Compound	Symmetry	Case	Method	Remark	Result
EuH$_{2}$	Pnma, No. 62	-	PBEsol+U+SOC	-	highest spin magnetic moment among all atomic sites 6.678 μ_B; maximum absolute m$_{orb}$ over all atomic sites 0.042 μ_B
Zr$_{6}$Co$_{6}$LiNi$_{2}$	Immm, No. 71	-	r2SCAN	-	average distance from Ni to its 4 nearest neighbors 2.453 Å
Ni$_{3}$AuIn$_{2}$	P$\bar{6}$m2, No. 187	point defect $\mathrm{Au_{In}}$ (q = 0) (9-fold site), 36-atom cell, from the pure elements	TM	doubtful: it includes the strain energy of another functional's geometry	E$_{f}$ 1.37 eV
Hf4C2AsSe	P-6m2	(11-20) surface, 6.8 Å film	r2SCAN+SOC	doubtful: it includes the strain energy of another functional's geometry	surface energy γ 2.22 J/m^2
AuAsO$_{4}$	I$\bar{4}$, No. 82	(100) face, 12.1 Å film	HSE06	-	calculated band gap 3.42 eV
RhSn$_{2}$	I4/mcm, No. 140	(101) face, 8.5 Å film	BEEF-vdW	doubtful: it includes the strain energy of another functional's geometry	surface energy γ 0.79 J/m^2
V$_{3}$WMo$_{4}$	P4/mmm, No. 123	-	r2SCAN+SOC	-	D(E) averaged from about 0.4 eV below to about 0.4 eV above E$_{F}$ 0.607 states/eV per atom
Sc$_{8}$Bi$_{3}$AsTe$_{4}$	R$\bar{3}$m, No. 166	-	r2SCAN	-	a-axis length 8.334 Å; cell length c 20.39 Å
BaEu$_{3}$H$_{4}$Cl$_{4}$	I4mm, No. 107	-	PET-OMat-S (machine-learned potential)	-	E$_{f}$ -1.62 eV/atom
ZrTiPd$_{2}$Si$_{4}$	Pm, No. 6	point defect $\mathrm{Ge_{Si}}$ (site 4 of 4), 12.5% Ge	PBEsol	-	D(E) averaged from about 0.4 eV below to about 0.4 eV above E$_{F}$ 0.445 states/eV per atom
D03 Fe$_{3}$Ga	-	point defect $\mathrm{Ge_{Ga}}$, 1 in 8	r2SCAN	-	a-axis length 5.788 Å; average distance from the dopant site to its 8 nearest neighbors 2.501 Å; ΔV$_{atom}$/V$_{atom}$ -0.338 %
half-Heusler HfRhAs	-	(110) face, 12.7 Å film	r2SCAN	-	EA 3.86 eV